DFT results

r²SCAN+SOC run on orthorhombic Zn3S2Se (Cmc21, No. 36) finished: volume = 20.6 Å³/atom
r²SCAN run on orthorhombic HfPtGe (Pnma, No. 62) finished: volume = 16.7 Å³/atom